Calculated properties

1. AlGe3O8 [Immm, No. 71]: G0W0 from r2SCAN Fermi-level band narrowing in r2SCAN-based single-shot GW 1 %, occupied quasiparticle bandwidth from one-shot GW on r2SCAN 10.41 eV, G0W0 quasiparticle weight at the Fermi level (r2SCAN starting point) 0.42